DFT results

At the HSE level, monoclinic LiVO2Cl2 (P21) shows a theoretical electronic band gap of 2.61 eV.